Computed values

We ran r2SCAN on a Ga atom (bonded to 4 O; 3.42 Å from the defect) at interstitial H (charge -1; as a hydroxyl; nearest metals Ga at 2.3 Å, Ga at 2.6 Å, In at 2.6 Å, In at 2.9 Å and Ga at 3.1 Å) in amorphous In-Ga-O with In:Ga = 1:1 (remark: not checked against measurements; a learned potential made the glass; metals trap two of the electrons, and in HSE06 such forms are almost never as stable as charge +1; includes a lasting rearrangement of the glass; without the cell's charged background, about 0.2 eV higher per unit of positive charge; with the core hole its sign may differ) and found that its initial-state gallium 1s core-electron binding energy minus its mean value in the film without defects is 0.24 eV and its Ga 1s binding energy shift in the initial-state approximation, relative to the same atom without the defect is 0.10 eV.